First-principles data

gaseous Se(tBu), name: (tert-butyl)selenium | ωB97M-V//ωB97X-D3(BJ) (remark: not checked against measurements) | AIE: 8.40 eV
(22$\bar{4}$3) symmetric tilt boundary about the [1$\bar{1}$00] axis in hexagonal close-packed Re | r2SCAN meta-GGA (remark: not checked against measurements; may depend on the cell's size) | ideal fracture energy referenced to plain, relaxed crystal surfaces: 5.83 J/m²
(2×1)-reconstructed Si$_{0.5}$Ge$_{0.5}$(100) with each dimer atom capped by a single H, surface Si atom (bonded to H, Si and Ge, and to C of the adsorbate; level with the adsorbate-free surface's top heavy atom) beside reacted hexafluorobutadiene (inserted into a surface Ge-Si bond), adsorption density 0.82 nm⁻² | PBEsol ΔSCF on r2SCAN+rVV10 geometries (remark: its lab check passed, but had no case like this; one random arrangement of the alloy; other products may be lower) | binding energy E$_{b}$ of the silicon 2p3/2 level with respect to the vacuum level of the surface without adsorbates (calibrated to one measured line): 104.54 eV | silicon 2p3/2 core-electron binding energy shift (ΔCEBE) from the same level in the substrate: 0.46 eV
wurtzite ZnO, H-Sn pair (H$_{\mathrm{i}}$–Sn$_{\mathrm{Zn}}$), charge +1, Cs symmetry, local vibrational mode: the highest of 4, mainly a stretch of O-H | HSE06 at r2SCAN's lattice | harmonic vibrational frequency: 3639 cm⁻¹
a-In-Zn-O (cation ratio In:Zn = 1:1), In atom (neighbours O at 2.05, 2.06, 2.14, 2.23 and 2.25 Å; nearest metal Zn at 3.09 Å; 4.46 Å from the defect) at an O vacancy holding two H (charge +1; as two H on metals; the missing O was bonded to 2 In and 1 Zn; nearest metals Zn at 1.8 Å, In at 2.1 Å, In at 2.2 Å, In at 3.2 Å and In at 3.4 Å) | r2SCAN meta-GGA (remark: a learned potential made the glass; the structure isn't a minimum in HSE06; this method's Ga and In couplings were 30 to 70% too small in two measured radicals; the isotropic part lacks core polarization; this form is never the stable one in HSE06) | ¹¹⁵In isotropic hyperfine coupling constant: -35.8 MHz | smallest-magnitude eigenvalue of the In-115 hyperfine matrix: -34.7 MHz | principal ¹¹⁵In hyperfine coupling constant of intermediate magnitude: -36.0 MHz | ¹¹⁵In A-tensor principal value (largest by absolute value): -36.5 MHz
wurtzite GaN with Zn on 2.08% of the cation sites and O on 2.08% of the anion sites, stress-free, one quasi-random Ga47ZnN47O cell, single domain | DFT-LDA (remark: not checked against measurements) | piezoelectric stress constant e33: 0.82 C/m2 | piezoelectric stress constant e31: -0.46 C/m2 | piezoelectric stress constant e15: -0.32 C/m2 | effective thin-film piezoelectric coefficient e$_{31}$,f: -0.67 C/m2
amorphous In-Ga-Zn-O (In:Ga:Zn = 2:1:1), Zn atom (bonded to 5 O; 3.23 Å from the defect) at interstitial H (charge -1; as a hydroxyl; nearest metals Ga at 2.4 Å, Ga at 2.7 Å, In at 2.7 Å, Ga at 2.8 Å and Ga at 3.1 Å) | r2SCAN meta-GGA (remark: such values missed their lab check; a learned potential made the glass; the structure isn't a minimum in HSE06; it may ionize in a larger cell; metals trap two of the electrons, and in HSE06 such forms are almost never as stable as charge +1) | C_Q (e²qQ/h) of ⁶⁷Zn: 17.3 MHz | quadrupolar asymmetry: 0.46
β-Si$_{3}$N$_{4}$ (space group P6$_{3}$/m, hexagonal), As at the N position (As$_{\mathrm{N}}$), N site with 3 Si ligands, mean bond length 1.74 Å, net spin moment 1 μB when the charge is -1 and 0 μB when it is -2, metastable geometry at charge -2 | DD-r2SCAN (remark: one charge is never the lowest (negative U); such values missed their lab check) | E$_{rel}$ (q = -1, from the q = -2 geometry): 1.96 eV | mean number of phonons emitted (Huang–Rhys factor) on relaxing in charge state -1 from the charge -2 geometry: 39 | effective harmonic phonon energy of the q = -1 potential energy curve in the -1/-2 configuration coordinate diagram: 47 meV | E$_{rel}$ (q = -2, from the q = -1 geometry): 1.51 eV | mean number of phonons emitted (Huang–Rhys factor) on relaxing in charge state -2 from the charge -1 geometry: 27 | effective harmonic phonon energy of the q = -2 potential energy curve in the -1/-2 configuration coordinate diagram: 52 meV
aqueous conversion of [Cu(C10H12N2O8)(H2O)]³⁻ (distorted trigonal bipyramidal, singlet, ligand bound by 2 amine N and 2 carboxyl O) to [Cu(C10H12N2O8)(H2O)]³⁻ (trigonal bipyramidal, singlet, ligand bound by 2 amine N and 2 carboxyl O), ligand, in any protonation state: ethylenediaminetetraacetate | r2SCAN-D4/SMD//B3LYP-D4 with no outer waters (remark: not checked against measurements) | ΔG⦵ at 25 °C: 2.6 kJ/mol
the gas-phase dissociation HfCpF → HfF + Cp | r2SCAN-D4//ωB97X-D3(BJ) (remark: not checked against measurements) | bond strength (BDE, 0 K): 4.38 eV
gas-phase dissociative electron attachment e⁻ + Cu(acac)(PH3) → Cu(PH3) + acac⁻, acac: acetylacetonato | ωB97M-V//ωB97X-D3(BJ) (remark: not checked against measurements) | thermochemical threshold at 0 K: 1.58 eV
amorphous In-Zn oxide (In:Zn = 1:3), O atom (bonded to 1 In and 3 Zn; 2.50 Å from the defect) at an O vacancy holding one H (charge -1; as H on metal; the missing O was bonded to 1 In and 3 Zn; nearest metals Zn at 1.5 Å, Zn at 1.8 Å, In at 2.0 Å, Zn at 2.5 Å and Zn at 3.1 Å) | r2SCAN meta-GGA (remark: not checked against measurements; a learned potential made the glass; it may ionize in a larger cell; metals trap two of the electrons, and in HSE06 such forms are almost never as stable as charge +1; without the cell's charged background, about 0.2 eV higher per unit of positive charge; with the core hole its sign may differ) | O 1s XPS binding energy shift (initial-state approximation) referenced to the mean of all O sites in the defect-free film: -0.14 eV | initial-state O 1s core-level binding energy shift relative to the same atom in the defect-free structure: -0.07 eV